DD-PBE0 gives vacant O site in amorphous In–Ga–Zn oxide (In:Ga:Zn = 1:3:6) (site average) (remark: a learned potential made the glass; may be too deep; leaves out levels buried in the valence band, so may be too shallow; some of its traps are shallow in r2SCAN, and may ionise in a larger cell) a filled Kohn-Sham defect level relative to the conduction band minimum (charge 0) of -2.65 eV.
DD-PBE0 predicts that an O vacancy in amorphous InGaZnO4 of low density (5.24 g/cm³) (mean over sites) (remark: a learned potential made the glass; may be too deep; leaves out levels buried in the valence band, so may be too shallow) has a filled Kohn-Sham defect level relative to the conduction band minimum (charge 0) of -2.80 eV.
DD-PBE0 predicts that hydrogen-occupied oxygen vacancy (one H) in a-In-Ga-Zn-O, metal atomic ratio In:Ga:Zn = 10:1:1 (site average) (remark: a learned potential made the glass; not checked against measurements; leaves out levels buried in the valence band, so may be too shallow; some of its traps are shallow in r2SCAN, and may ionise in a larger cell) has a filled Kohn-Sham defect level relative to the conduction band minimum (charge -1) of -1.14 eV.